DFT results

According to r²SCAN, IrO$_{4}$V in I4$_{1}$md has a formation enthalpy of -1.77 eV per atom.